NaYTe₂ in R3̄m was studied in HSE06 hybrid DFT, where its calculated energy band gap equals 1.89 eV. Within HSE06 hybrid DFT, Na₂PdCl₄ in Cmmm is found to have a calculated energy band gap of 1.80 eV. Na₃PO₄ in I4̄2m was studied in HSE06 hybrid DFT, where its calculated energy band gap equals 5.77 eV. Within r2SCAN meta-GGA, Lu₂TeS₂ in Immm is found to have a calculated energy band gap of 2.05 eV.